transition state 1 in the aqueous-phase Si–O scission of the SiO2 model cluster Si(OH)3-OSiH3 by H3PO4 (1 further explicit water, etchant at 1 mol/L, associative path; at this point: Si-O forms) was studied in ωB97M-V/SMD//B3LYP-D4, where its Wiberg bond index of the Si–O bond to the leaving group equals 0.64, its q_IAO(central Si) equals 1.90 e, its IAO-derived partial atomic charge on the O being displaced equals -1.04 e and its Wiberg index for the partially formed Si-O bond equals 0.27.
Within ωB97M-V//ωB97X-D3(BJ), the gas-phase dissociation Mo(CO)5(py)⁺ → Mo(CO)5 + pyridine⁺ (py: pyridine) (remark: not checked against measurements; far from the other functionals) is found to have a D(0 K) of 3.62 eV.
Within transition-state theory on r²SCAN+rVV10 with PBEsol's prefactor, a single Co adatom on Cu(111) with 0.25 ML Cr substituted into the top layer (remark: not checked against measurements; functionals disagree on its spin; the added element's arrangement is assumed) is found to have a single-path hopping rate in the most favorable direction at 25 °C of 110000 s⁻¹, a single-path hopping rate in the most favorable direction at 100 °C of 2.9e+06 s⁻¹, a single-path hopping rate in the most favorable direction at 250 °C of 1.2e+08 s⁻¹ and a single-path hopping rate in the most favorable direction at 400 °C of 9.4e+08 s⁻¹.
The band of the Si-F stretch of F bonded to Si (the higher in wavenumber of 2 such; one mode per cell) at the reacting site before the step F* + SiF3* → SiF4 (earlier: SiF4 dissociates at its bond to F) on bare Ru(0001) (1.0 nm² cell) was studied in rev-vdW-DF2 (remark: not checked against measurements), where its IR band intensity per simulation cell (electric field along the surface normal) equals 69 km/mol.
Within HSE06 on r²SCAN geometries, a Ga atom (neighbours O at 1.79, 1.83 and 1.90 Å; H at 1.68 Å; nearest metal Ga at 2.89 Å; 1.68 Å from the defect) at an O vacancy holding one H (charge +1; as H on metal; the missing O was bonded to 2 In and 2 Ga; nearest metals Ga at 1.8 Å, Ga at 2.1 Å, In at 2.5 Å, In at 2.6 Å and In at 3.6 Å) in amorphous oxide with a metal composition of In:Ga:Zn = 3:2:1 (remark: such values missed their lab check; a learned potential made the glass) is found to have a NQCC C_Q for Ga-71 of -26.8 MHz and a quadrupolar asymmetry of 0.49.
Within ωB97M-V/SMD//B3LYP-D4 with no outer waters, the aqueous conversion of [Ti(C7H4O3)(OH)4]²⁻ (octahedral, singlet, ligand bound by 1 carboxyl O and 1 phenolic O) to [TiO(C7H4O3)(OH)2]²⁻ (square pyramidal, singlet, ligand bound by 1 carboxyl O and 1 phenolic O) (balanced by liquid water; ligand, in any protonation state: salicylate) (remark: not checked against measurements) is found to have a standard Gibbs free energy change at 25 °C of -18.7 kJ/mol.
Within DFT (r2SCAN), a pair made of C on the O site and the H interstitial in bixbyite In2O3 (total spin moment of 1 μB in the +2 charge state and 0 μB in the +1 charge state) (remark: it has rearranged away from the named sites; one charge is never the lowest (negative U); such energies were too low in their lab check) is found to have a vertical optical transition energy for electron ionization at q = +1 of 1.11 eV.
A Zn atom (bonded to 4 O; 3.65 Å from the defect) at an O vacancy (charge +2; the missing O was bonded to 3 In and 1 Ga; nearest metals In at 2.0 Å, In at 2.2 Å, Ga at 2.4 Å, In at 2.8 Å and Zn at 3.6 Å) in low-density a-InGaZnO4 (ρ = 4.75 g/cm³) was studied in HSE06 on r²SCAN geometries (remark: such values missed their lab check; a learned potential made the glass; includes a lasting rearrangement of the glass), where its C_Q(⁶⁷Zn) equals 28.6 MHz.
A C atom (in a molecule with no bond to the surface; bonded to 2 H, O and C; one of 3 alike) of intact adsorbed B(OEt)3 on α-cristobalite SiO2(101) surface with 4.9 single silanol groups per nm² (θ = 0.61 nm⁻²) was studied in r²SCAN on r²SCAN+rVV10 geometries, where its initial-state Bader charge of C (no core hole) equals 0.41 e, its final-state partial charge on C from Bader analysis, including the charge of the core hole equals -0.58 e and its increase in the adsorbate's Bader electron population with the core hole (an overestimate of the charge transfer) equals 0.06.
An O atom (bonded to 4 In; 1.94 Å from the defect) at an O vacancy (charge +2; the missing O was bonded to 2 In and 1 Ga; nearest metals In at 2.0 Å, In at 2.1 Å, Ga at 2.4 Å, In at 2.9 Å and Ga at 3.4 Å) in amorphous oxide of In and Ga in the atomic ratio 2:1 was studied in LAK on r²SCAN geometries (remark: such values missed their lab check; a learned potential made the glass; includes a lasting rearrangement of the glass), where its ¹⁷O NMR quadrupolar coupling parameter C_Q equals -2.18 MHz.
Within DFT (r2SCAN), a Zn atom (bonded to 4 O; to 3 O without the defect; 2.45 Å from the defect) at interstitial H (charge -1; as a hydroxyl; nearest metals Zn at 2.4 Å, Zn at 2.5 Å, Zn at 2.6 Å, Zn at 2.6 Å and Ga at 3.2 Å) in amorphous oxide of Ga and Zn in the atomic ratio 1:2 (remark: such values missed their lab check; a learned potential made the glass; metals trap two of the electrons, and in HSE06 such forms are almost never as stable as charge +1; includes a lasting rearrangement of the glass; the sign means little, as η is near 1) is found to have a C_Q(⁶⁷Zn) of 24.1 MHz and a quadrupolar asymmetry of 0.96.
Within RPBE//rev-vdW-DF2, dissociation of adsorbed Si2Cl6 into 2 SiCl3* on Si-terminated Mo3Si(110) precovered with 3.0 CO nm⁻² (lateral cell area: 1.35 nm²) (remark: DFT didn't follow the whole path; it binds differently on the clean surface; the clean surface's value is doubtful) is found to have a change in transition-state energy from the clean surface, with both energies relative to the gas of 0.30 eV.
Within PBEsol on HSE06 geometries, a pair made of C on the N site and Ti on the Al site in AlN (charge -1, spin 1/2, about Cs symmetry, nucleus: Al with 1 C at 1.89 Å and 3 N at 1.90 to 1.91 Å, 3.14 Å from the atom with the most spin, mean of 2 alike) is found to have a ²⁷Al CQ of -6.99 MHz and a net unpaired spin inside the atomic Voronoi polyhedron of 0.005 electrons.
Within PBE0-D3(BJ)/SMD//B3LYP-D4, the aqueous cleavage of the Si-B bond of SiH2(OH)-BH3⁻ (a cluster model of boron-doped silicon) by F⁻ with NH4⁺ (reactants plus 3 explicit H2O, preformed etchant complex conc. 1 M, direct non-adduct route) (remark: this method missed its lab check) is found to have a Δ‡G at 25 °C (greatest increase from the reactants or any preceding local minimum) of 116.5 kJ/mol and a base-10 logarithm of the per-bond Eyring rate in s⁻¹ at 25 °C and a pre-associated etchant concentration of 1 mol L⁻¹ of -7.6.
Within DD-RSH-CAM, Si on the N site in Al7BN8 (space group #8) (ordered alloy, Wyckoff position 2a, neighbors: 1 B + 3 Al, mean distance 1.83 Å) (remark: this method missed its lab check on levels) is found to have a 300 K emission peak width (FWHM) for capture of a VBM hole by the -1 charge state of 0.58 eV.
the reaction Al(CH3CH(CH2)CH3)2(dmap)* → Al(CH3CH(CH2)CH3)(dmap)* + CH3CH(CH2)CH3* on Al/Cu-terminated θ-CuAl2(101) (dmap: 1-dimethylamino-2-propoxide) was studied in rev-vdW-DF2 (remark: this method missed its lab check), where its activation barrier relative to the adsorbed reactant equals 0.87 eV and its transition-state energy relative to the gas-phase reactant equals -0.82 eV.